{"formula": "monoclinic HfO2", "sg": "P21/c", "case": "Rh on Hf's site, in its lowest form at each charge", "xc": "DD-r²SCAN", "remark": "not checked against measurements", "lowest eigenvalue of the elastic dipole tensor in charge state -1, with the Fermi level at the VBM (positive for lattice expansion) [eV]": -8.2, "median eigenvalue of Pij for q = -1 and EF = Ev (positive = lattice expansion) [eV]": 0.7, "maximum principal elastic dipole, charge -1, EF − E_VBM = 0 (positive for expansion) [eV]": 5.8}
{"formula": "zinc-blende AlP", "sg": "F-43m, #216", "case": "point defect C_P, charge -1, no free-carrier scattering, 1e20 defects/cm³", "xc": "r²SCAN + T-matrix and Boltzmann transport", "remark": "this method missed its lab check on dopants that give free carriers; the defect's scattering is probably a little low", "lattice thermal conductivity at 300 K with defect scattering from force-constant changes only [W/m-K]": 76.6}
{"formula": "CH2CCHCCH2 adsorbed on the Al/Sc-terminated Al3Sc(111) surface", "xc": "RPBE//rev-vdW-DF2", "remark": "the same calculation in rev-vdW-DF2 missed its lab check", "formation energy relative to CH4(g) and H2(g) [eV]": 7.11}
{"formula": "gas-phase ion-pair formation e⁻ + ZnMe(OSiH3) → ZnMe⁺ + SiH3O⁻ + e⁻", "xc": "CCSD(T)//ωB97X-D3(BJ)", "remark": "not checked against measurements", "thermodynamic energy threshold E_thr at 0 K [eV]": 8.87}